First-principles data

1. CaYCuSi3 [Fmmm]: r2SCAN meta-GGA CIE L* 75, CIELAB a* -6, CIELAB b* (+ yellow, − blue) 8, metric chroma C*_ab 10
2. BaYMn2O5 [P4/mmm]: r²SCAN+U CIE L* 38, CIELAB a* -4, CIELAB b* (+ yellow, − blue) -8, metric chroma C*_ab 9
3. tetragonal GaCa5 [P4/mmm, no. 123]: r2SCAN meta-GGA CIE L* 87, CIELAB a* -3, CIELAB b* (+ yellow, − blue) 13, metric chroma C*_ab 14
4. tetragonal AuCuZr4 [P4/mmm, no. 123]: r2SCAN meta-GGA CIE L* 80, CIELAB a* -1, CIELAB b* (+ yellow, − blue) -4, metric chroma C*_ab 4
5. monoclinic Pd2Sr3Ba2 [C2/m, no. 12]: r2SCAN meta-GGA CIE L* 78, CIELAB a* -1, CIELAB b* (+ yellow, − blue) 14, metric chroma C*_ab 14
6. tetragonal Ga2Fe2LaC [P4/mmm, no. 123]: r2SCAN meta-GGA CIE L* 76, CIELAB a* 2, CIELAB b* (+ yellow, − blue) 0.00, metric chroma C*_ab 2
7. cubic VCo2Ge [Fm-3m, no. 225]: r2SCAN meta-GGA CIE L* 79, CIELAB a* -4, CIELAB b* (+ yellow, − blue) -8, metric chroma C*_ab 9
8. Eu2Si [Pnma]: r2SCAN meta-GGA CIE L* 73, CIELAB a* 0.00, CIELAB b* (+ yellow, − blue) 1, metric chroma C*_ab 1